Computed values

When an In atom (bonded to 6 O; 2.54 Å from the defect) at interstitial H (charge -1; as a hydroxyl; nearest metals Ga at 2.4 Å, Zn at 2.5 Å, Zn at 2.5 Å, In at 2.5 Å and Zn at 2.6 Å) in a-InGaZnO (In:Ga:Zn = 2:1:3) is calculated with HSE06 on r²SCAN geometries (remark: such values missed their lab check, which had only other elements; a learned potential made the glass; it may ionize in a larger cell; metals trap two of the electrons, and in HSE06 such forms are almost never as stable as charge +1; includes a lasting rearrangement of the glass), the ¹¹⁵In NMR quadrupolar coupling parameter C_Q is 177 MHz.
We ran r²SCAN-D4//ωB97X-D3(BJ) on gaseous CF3Cl (name: chlorotrifluoromethane) (remark: not checked against measurements) and found that its adiabatic electron affinity (anion strongly elongated) is 0.58 eV and its vertical photodetachment energy of the anion (markedly stretched structure) is 3.05 eV.
We ran PBE0-D3(BJ)/SMD//B3LYP-D4 with no outer waters on the half-reaction [VOCl2(H2O)3]⁺(aq) + H⁺(aq) + e⁻ → [VCl2(OH)(H2O)3]⁺(aq) (remark: the same calculation in ωB97M-V/SMD missed its lab check; the method's mean absolute error on like measurements is 0.38 V) and found that its standard redox potential (vs. SHE) is 1.06 V.
When Sn-doped, O-deficient polar orthorhombic Pca2_1 Hf0.5Zr0.5O2 with Sn on 6.25% of cation sites and uncompensated vacancies on 3.12% of O sites (zero stress, one Hf15Zr15Sn2O62 SQS supercell, coherent switching, oxygen moving across the cation planes, Pbcm pathway) is calculated with r²SCAN+rVV10 (remark: not checked against measurements), the ferroelectric switching barrier is 130.1 meV per formula unit, the energy of the switched state relative to the initial state, with the dopant sites unchanged is 2.4 meV per formula unit and the spontaneous polarization P_s (half the switched charge along c) is 66.2 μC cm⁻².
When a •N=Si2 center near the interface of Si3N4 on Si(001) (3.0 Å into the amorphous Si3N4 from interface 1, total charge 0, reaction: N• + H2 → N-H + H) is calculated with HISS (remark: one path at one site in one model; the released atom ends up bonded, not free; an end point may not be fully relaxed; the path dips below its end; not checked against measurements), the final-state energy relative to the isolated neutral dangling bond and gas-phase H2 is -0.56 eV.
We ran r²SCAN+rVV10//rev-vdW-DF2 on the reaction of adsorbed NH3 with adsorbed O to give adsorbed NH2 and OH on silicon-terminated PtSi(011) (lattice constants b < a < c) (remark: the same calculation in rev-vdW-DF2 missed its lab check; the surface itself rearranges; no saddle, as the path falls straight to the products; the top lies below the separated reactants or products) and found that its energy of the highest point on the proposed path relative to the reactants adsorbed separately is -0.29 eV.
We ran r²SCAN+rVV10 with HSE06 band edges on Au_Sn in tetragonal SnO (remark: a charge may not be stable; this method missed its lab check) and found that its lower end of the stable charge-state range is -2 e.
When the gas-phase EI fragmentation pathway LaBr2(NH2) + e⁻ → [LaBr2]⁺ + NH2 + 2e⁻ is calculated with ωB97M-V//ωB97X-D3(BJ) (remark: not checked against measurements), the reaction threshold energy from thermochemistry at 0 K is 10.24 eV.